LiMo6S8 [R-3]
functional: r²SCAN
G: 30.1 GPa
modulus of elasticity: 79.3 GPa
Poisson's ratio (μ): 0.31
crystallographic density Dx: 5.10 g/cm3
bulk modulus under hydrostatic loading: 69.4 GPa
A^U: 1.7

C20H30MnN16O4S2 [P-1, No. 2]
functional: r2SCAN+rVV10
G: 4.6 GPa
modulus of elasticity: 12.4 GPa
Poisson's ratio (μ): 0.36
crystallographic density Dx: 1.54 g/cm3
bulk modulus under hydrostatic loading: 13.2 GPa
A^U: 2.8

Nb3Fe7CoAl [P3m1, No. 156]
functional: r²SCAN
G: 85.2 GPa
modulus of elasticity: 220 GPa
Poisson's ratio (μ): 0.29
crystallographic density Dx: 7.83 g/cm3
bulk modulus under hydrostatic loading: 174 GPa
A^U: 0.10

Ba3Bi4O12 [Im-3m]
functional: r²SCAN
G: 73.8 GPa
modulus of elasticity: 184 GPa
Poisson's ratio (μ): 0.25
crystallographic density Dx: 7.63 g/cm3
bulk modulus under hydrostatic loading: 122 GPa
A^U: 0.25

KInSe2 [C2/c, No. 15]
functional: r2SCAN+rVV10
G: 8.4 GPa
modulus of elasticity: 22.6 GPa
Poisson's ratio (μ): 0.34
crystallographic density Dx: 4.14 g/cm3
bulk modulus under hydrostatic loading: 21.5 GPa
A^U: 3.1

wadeite-type K2SnSi3O9
functional: r²SCAN
G: 45.1 GPa
modulus of elasticity: 114 GPa
Poisson's ratio (μ): 0.26
crystallographic density Dx: 3.43 g/cm3
bulk modulus under hydrostatic loading: 77.5 GPa
A^U: 0.27

Ca2Ni3GaSi4 [P-4m2, No. 115]
functional: r²SCAN
G: 57.0 GPa
modulus of elasticity: 147 GPa
Poisson's ratio (μ): 0.28
crystallographic density Dx: 4.69 g/cm3
bulk modulus under hydrostatic loading: 113 GPa
A^U: 0.26

CaY3Mg4 [P4/mmm]
functional: r²SCAN
G: 25.9 GPa
modulus of elasticity: 63.8 GPa
Poisson's ratio (μ): 0.23
crystallographic density Dx: 2.94 g/cm3
bulk modulus under hydrostatic loading: 39.5 GPa
A^U: 2.0

Y2PdPtGa4 [Amm2, No. 38]
functional: r²SCAN
G: 57.9 GPa
modulus of elasticity: 148 GPa
Poisson's ratio (μ): 0.28
crystallographic density Dx: 8.60 g/cm3
bulk modulus under hydrostatic loading: 111 GPa
A^U: 0.53

FeZn2 [I41/amd]
functional: r²SCAN
G: 42.4 GPa
modulus of elasticity: 114 GPa
Poisson's ratio (μ): 0.35
crystallographic density Dx: 7.96 g/cm3
bulk modulus under hydrostatic loading: 124 GPa
A^U: 5.1

Ru4O3F9 [P1, No. 1]
functional: r²SCAN
G: 43.3 GPa
modulus of elasticity: 104 GPa
Poisson's ratio (μ): 0.20
crystallographic density Dx: 5.35 g/cm3
bulk modulus under hydrostatic loading: 52.5 GPa
A^U: 3.5

Rb2Te [P63/mmc, No. 194]
functional: r2SCAN+rVV10
G: 8.0 GPa
modulus of elasticity: 20.6 GPa
Poisson's ratio (μ): 0.29
crystallographic density Dx: 4.00 g/cm3
bulk modulus under hydrostatic loading: 15.4 GPa
A^U: 0.73
measured: Rb2Te (phase not stated): density = 3.62 g/cm³ (pycnometric)